DFT results

- initially bare anatase TiO2(001), after adsorbing 0.8 HCl per nm², 1.28 nm² cell: r2SCAN+rVV10 (remark: a rebuilt layer, which a real surface needn't reach; the starting surface has a lower form) mean net atomic charge (Bader) before modification, surface O that gains 1 added H neighbours -1.10 e, avg. Bader partial charge, surface O carrying 1 added H, after modification -1.14 e, pre-modification average O–Ti back-bond distance (bonds that remain unbroken) at surface O sites that bind 1 added H 1.742 angstrom, mean bond distance from surface O carrying 1 added H to its back-bonded Ti neighbours, intact bonds, after modification 1.754 angstrom
- HF-loaded (4.1 per nm²) GaN(10-10) with one OH bound to each top Ga and one H bound to each top N, periodic surface cell, 0.99 nm² in area: r2SCAN+rVV10 (remark: a rebuilt layer, which a real surface needn't reach) mean net atomic charge (Bader) before modification, surface Ga that gains 2 added F neighbours 1.75 e, avg. Bader partial charge, surface Ga carrying 2 added F, after modification 1.87 e, pre-modification average Ga–N back-bond distance (bonds that remain unbroken) at surface Ga sites that bind 2 added F 1.946 angstrom, mean bond distance from surface Ga carrying 2 added F to its back-bonded N neighbours, intact bonds, after modification 1.990 angstrom
- rearranged fluorinated (0001) surface of hexagonal La2O3, with F, after O → 2 F exchange at 2.5 O per nm², periodic surface cell, 1.20 nm² in area: r2SCAN+rVV10 (remark: a rebuilt layer, which a real surface needn't reach) mean net atomic charge (Bader) before modification, surface La that gains 1 added F neighbours 2.21 e, avg. Bader partial charge, surface La carrying 1 added F, after modification 2.23 e, ⟨d⟩ before modification (intact back bonds to F and O, surface La receiving 1 added F) 2.457 angstrom, post-modification mean length of intact back-bonds to F and O at surface La sites with 1 added F 2.420 angstrom
- Au(111) slab, initially bare, with F surface coverage of 13.7 atoms per square nanometre, periodic surface cell, 0.87 nm² in area: r2SCAN+rVV10 (remark: a rebuilt layer, which a real surface needn't reach) initial mean Bader charge on lifted surface Au with 4 bonds to added F -0.04 e, ⟨q_Bader⟩ after modification, lifted surface Au bonded to 4 added F 1.50 e, ⟨d_Au–Au⟩ of intact back bonds prior to surface modification (lifted surface Au bearing 4 added F) 2.899 angstrom, post-modification mean bond distance of intact back bonds to Au for lifted surface Au coordinated by 4 added F 3.426 angstrom
- germanium (100) surface, initially bare with p(2×2) buckled dimers, with 12.5 × 10¹⁴ S atoms/cm² adsorbed, periodic surface cell, 1.28 nm² in area: r2SCAN+rVV10 (remark: a rebuilt layer, which a real surface needn't reach) initial mean Bader charge on lifted surface Ge with 4 bonds to added S 0.08 e, ⟨q_Bader⟩ after modification, lifted surface Ge bonded to 4 added S 1.42 e
- clean SrO-terminated tetragonal SrTiO3(001) surface after substitution of 2.5 O nm⁻² by 2 Cl each, periodic surface cell, 1.21 nm² in area: r2SCAN+rVV10 (remark: a rebuilt layer, which a real surface needn't reach) mean net atomic charge (Bader) before modification, surface Ti that gains 1 added Cl neighbours 2.32 e, avg. Bader partial charge, surface Ti carrying 1 added Cl, after modification 2.28 e, pre-modification average Ti–O back-bond distance (bonds that remain unbroken) at surface Ti sites that bind 1 added Cl 1.957 angstrom, mean bond distance from surface Ti carrying 1 added Cl to its back-bonded O neighbours, intact bonds, after modification 1.910 angstrom
- α-quartz SiO2(10-10) with 7.6 vicinal silanols per nm², after adsorbing 4.6 HF per nm², periodic surface cell, 1.31 nm² in area: r2SCAN+rVV10 mean net atomic charge (Bader) before modification, surface Si that gains 1 added F neighbours 3.36 e, avg. Bader partial charge, surface Si carrying 1 added F, after modification 3.37 e, pre-modification average Si–O back-bond distance (bonds that remain unbroken) at surface Si sites that bind 1 added F 1.616 angstrom, mean bond distance from surface Si carrying 1 added F to its back-bonded O neighbours, intact bonds, after modification 1.606 angstrom